First-principles data

monoclinic CaFeSiO$_{4}$·H$_{2}$O (Cc, monoclinic) | DFT-HSE06 | calculated minimum direct band gap: 3.37 eV